Computed values

Task: estimate the HSE result for Mg(B) in hexagonal BN (at the measured lattice, charge 0, spin 1/2, about C1 symmetry, nucleus: Mg with 4 N at 1.90 to 2.17 Å, part of the defect, 1.99 Å from the atom with the most spin).
Answer: ²⁵Mg NQCC 11.2 MHz, quadrupolar asymmetry parameter ηQ 0.36, Voronoi spin population of the atom 0.002 electrons, PAW-sphere s spin population of the atom -0.004 electrons, PAW-sphere p spin population of the atom 0.001 electrons and d-orbital spin population in the atom's PAW sphere 0.004 electrons

Q: What does PBEsol on HSE06 geometries give for the Mg(Al)-Mg(Al) complex in wurtzite AlN (charge +1, spin 3/2, about C1 symmetry, nucleus: Mg with 4 N at 1.97 to 2.13 Å, part of the defect, 2.05 Å from the atom with the most spin) (remark: not a gapped ground state in this method)?
A: The ²⁵Mg NQCC is -9.98 MHz and the Voronoi spin population of the atom is 0.035 electrons.

Task: estimate the r2SCAN on HSE06 geometries result for the Mg(Si)-Na(i) complex in alpha-quartz SiO2 [P3_221] (charge 0, spin 1/2, about C1 symmetry, nucleus: Mg with 4 O at 1.82 to 1.97 Å, part of the defect, 1.97 Å from the atom with the most spin) (remark: the sign means little, as η is near 1).
Answer: ²⁵Mg NQCC -19.4 MHz

Q: What does r2SCAN on HSE06 geometries give for the Mg(In)-Zn(In) complex in bixbyite In2O3 (charge -1, spin 1/2, on the In site with 6 O at a mean 2.18 Å and the In site with 6 O at a mean 2.19 Å, about C1 symmetry, nucleus: Mg with 6 O at 2.10 to 2.18 Å, part of the defect, 2.18 Å from the atom with the most spin) (remark: this charge is never the stable one)?
A: The ²⁵Mg NQCC is 5.36 MHz and the Voronoi spin population of the atom is -0.005 electrons.

Task: estimate the r2SCAN on HSE06 geometries result for the Ge(C)-Mg(C) complex in cubic C [Fd-3m] (charge +1, spin 1/2, about Cs symmetry, nucleus: Mg with 9 C at 1.83 to 2.12 Å and 1 Ge at 2.25 Å, part of the defect, 1.86 Å from the atom with the most spin).
Answer: ²⁵Mg NQCC -11.1 MHz and Voronoi spin population of the atom 0.026 electrons

Task: estimate the HSE result for F on O's site next to N on O's site in MgO [Fm-3m] (charge +1, spin 1/2, about C2 symmetry, nucleus: Mg with 5 O at 2.05 to 2.11 Å and 1 N at 2.17 Å, 2.17 Å from the atom with the most spin, mean of 2 alike).
Answer: ²⁵Mg NQCC 2.14 MHz, quadrupolar asymmetry parameter ηQ 0.24, Voronoi spin population of the atom 0.034 electrons, PAW-sphere s spin population of the atom 0.002 electrons, PAW-sphere p spin population of the atom 0.007 electrons and d-orbital spin population in the atom's PAW sphere 0.005 electrons

Q: What does DD-PBE0 on HSE06 geometries give for the Mg(Al)-N(O) complex in theta-Al2O3 (charge +1, spin 1/2, on the O site with 3 Al at a mean 1.83 Å and the Al site with 6 O at a mean 1.93 Å, about C1 symmetry, nucleus: Mg with 5 O at 1.94 to 2.08 Å, part of the defect, 2.75 Å from the atom with the most spin)?
A: The ²⁵Mg NQCC is 15.4 MHz and the Voronoi spin population of the atom is 0.009 electrons.

Task: estimate the r2SCAN on HSE06 geometries result for the Mg(Ga)-Zn(Ga) complex in β-Ga2O3 (charge -1, spin 1/2, on the Ga site with 4 O at a mean 1.84 Å and the Ga site with 6 O at a mean 2.00 Å, about C1 symmetry, nucleus: Mg with 6 O at 2.01 to 2.14 Å, part of the defect, 2.07 Å from the atom with the most spin).
Answer: ²⁵Mg NQCC -3.53 MHz and Voronoi spin population of the atom -0.004 electrons